crystal, case, theory, remark, quadrupole coupling C_Q of ⁷¹Ga [MHz]
amorphous In-Ga-Zn oxide (In:Ga:Zn = 1:1:2), "Ga atom (bonded to 4 O at 1.79 to 1.92 Å), defect-free, quenched sample 7", HSE06 on r2SCAN geometries, such values missed their lab check; a learned potential made the glass, 28.0